Computed values

We ran DFT (PBEsol) on GeNbNi in F-43m (remark: doubtful: two programs disagree under PBEsol) and found that its electron-phonon coupling constant λ is 1.215.
When V3Co in Pm-3n is calculated with DFT (r2SCAN), the electron-phonon coupling constant λ is 0.258 and the electron mean free path λ (300 K) is 6.564 nm.
We ran DFT (r2SCAN) on CoO$_{2}$Pt delafossite (under +3% shear between [1-100] and [11-20]) and found that its electron-phonon coupling constant λ is 0.066 and its electron mean free path λ (300 K) is 62.56 nm.
When IrMgSc$_{2}$ in Fm-3m is calculated with DFT (PBEsol), the electron-phonon coupling constant λ is 0.463 and the electron mean free path λ (300 K) is 3.297 nm.